crystal	symmetry	case	functional	remark	result
LiZnSi	P-6m2	-	the RPA on formation and cohesion (on r2SCAN's orbitals)	-	formation energy by the RPA -0.16 eV per atom; cohesive energy by the RPA 2.49 eV per atom
Al4GeNiO9(13-1) surface	Cc, no. 9	-	r2SCAN+U	may be polar	surface energy 1.81 J/m²
BHf3O	Pnma, no. 62	-	r2SCAN	-	net magnetic moment 0.00 μB per atom
Ni4CdGa3Pb	P4/nmm	-	PBEsol	-	density 9.77 g/cm³; energy above competing phases 82 meV/atom; states at Fermi level 0.42 per eV per atom
scandium cobalt silicide ScCoSi	P-62m, no. 189	(11-21) surface plane	RPBE	-	adsorption energy of whole N2 in RPBE -0.90 eV
Ca2GaLu3O12Si2(101) surface	I4_1/acd, no. 142	-	r2SCAN	may be polar	surface energy 1.77 J/m²
NaMg2HfZr2 intermetallic	P-6m2, no. 187	-	r2SCAN+rVV10	-	density 4.99 g/cm³; energy above competing phases 99 meV/atom; cohesive energy 3.82 eV/atom; states at Fermi level 0.70 per eV per atom
molybdenum osmium iridium nitride Mo2OsIrN	Pmma, no. 51	(100) surface plane, sites: 1	RPA, on RPBE's structures	-	adsorption energy of N in the RPA -0.55 eV; adsorption energy of O in the RPA -0.20 eV; adsorption energy of N less that of O in the RPA -0.35 eV
HfO32RbSc15Zn7	Cm, no. 8	-	r2SCANh	-	density 4.62 g/cm³; energy above competing phases 70 meV/atom
Ag2CdS2Se2Sn	C2, no. 5	-	HSE06	-	computed least direct gap 1.20 eV
palladium silicide PdSi9	P-3m1, no. 164	-	r2SCAN	-	shear modulus 61 GPa; Young's modulus 153 GPa
SrZn11 intermetallic	I4_1/amd, no. 141	-	r2SCAN	-	formation energy -0.21 eV per atom
tantalum antimonide Ta3Sb	P4/nmm, no. 129	-	r2SCAN	-	net magnetic moment 0.00 μB per atom
vanadium telluride VTe4	P4/mcc, no. 124	-	r2SCAN+rVV10, without spin-orbit coupling, averaged at 300 K, over all directions	-	mean hole mass 0.46 mₑ
Mg4SSe3	P-6m2, no. 187	-	r2SCAN+rVV10	-	shear modulus 41 GPa; Young's modulus 102 GPa
SrNb3F9	P-1	-	r2SCAN	-	formation energy -3.23 eV per atom